Within HSE06 ΔSCF on r2SCAN+rVV10 geometries, a surface Hf atom (bonded to 6 O, and to S of the adsorbate; 3.3 Å below the adsorbate-free surface's top heavy atom) beside intact adsorbed HexSH on a-HfO$_{2}$ (6.7 OH/nm²) (adsorption density 0.84 nm⁻²) (remark: its lab check passed, but had no case like this; one small patch, and a learned potential made the glass; its calibration, in a metal, may not carry over; less sure for a transition metal in a compound) is found to have an E$_{B}$(Hf 4f7/2) (adsorbate-free surface E$_{vac}$ = 0, calibrated to one experimental line) of 20.70 eV. A Hf atom (in Cl3HfOZn; bonded to O and 3 Cl) of the adsorbed product of the step Zn-O-H* + HfCl4 → Zn-O-HfCl3* + HCl (earlier: ZnMe2 binds at O-H and loses Me as CH4, then H2O replaces the grafted group's Me with OH, releasing CH4) on OH-terminated α-cristobalite SiO$_{2}$(101) bearing 4.9 single Si–OH groups per square nanometer (adsorption density 0.61 nm⁻²) was studied in r2SCAN ΔSCF on r2SCAN+rVV10 geometries (remark: its lab check passed, but had no case like this; its calibration, in a metal, may not carry over; the product may have lower forms; less sure for a transition metal in a compound), where its E$_{B}$(Hf 4f7/2) (adsorbate-free surface E$_{vac}$ = 0, calibrated to one experimental line) equals 22.80 eV. A Hf atom (bonded to 4 I, and to O and 2 Ru of the surface) of intact adsorbed HfI4 on 0.25 ML O(hcp)/Ru(0001)-(2×2) (adsorption density 0.99 nm⁻²) was studied in r2SCAN ΔSCF on r2SCAN+rVV10 geometries (remark: its lab check passed, but had no case like this; partly dissociated, with a bond stretched by over 18%; its calibration, in a metal, may not carry over; a bond of the surface opens; less sure for a transition metal in a compound), where its Hf 4f7/2 core-level binding energy relative to E$_{F}$ (calibrated against one experimental peak) equals 15.59 eV.